Calculated properties

Compound  Functional  Energy after the jump minus energy before [eV]
Si atom jump along Si(0)–Si(2+)–O (entry 47, d(Si–Si) = 2.36 Å, θ(Si–O–Si) = 147°) in Si(001)/SiO2 interface model A  r²SCAN (VASP, relaxed, arrangements: 3)  -1.42
O jump along Si(0)-Si(2+)-O in SiO2/Si(001) interface model B (entry 35, Si-Si distance 2.42 Å, Si-O-Si angle 145°) at a strain of +2.0%  r²SCAN (CP2K, on a learned potential's structure, mesh: 2)  5.85
phosphorus migrating along Si⁰-Si¹⁺-O at a rough interface between (001)-oriented silicon and SiO2 (entry no. 29, 2.36 Å Si-Si bond, 144° Si-O-Si angle)  PET-MAD (a learned potential)  1.00
As hop via Si2+–O–Si3+ (rough Si(001)/SiO2 interface, crossing 30, θ(Si–O–Si) = 171°, ε = +6.0%)  PET-MAD (a learned potential, repeats: 2x2x1)  0.190
germanium jump along Si⁰→Si³⁺→O in Si(110)/SiO2 interface model D (entry 12: Si-Si distance 2.36 Å, Si-O-Si angle 127°)  HSE06 (CP2K, on a learned potential's structure, auxiliary basis: admm-tz2p)  3.89
Si⁰ → Si²⁺ → O hop of B in Si(110)/SiO2 interface model E (entry 30, d_Si-Si = 2.35 Å, θ_Si-O-Si = 138°, q = +1)  r²SCAN (CP2K, relaxed, arrangements: 3, mesh: 1)  -1.22
O-Si(IV)-O hopping route for carbon at the Si(110)/SiO2 boundary strained to +4.0% (structure A, around site #8, 129° and 153° Si-O-Si angles)  HSE06 (CP2K, on relaxed structures, basis: TZVP, cutoff ry: 800, mesh: 1)  -0.420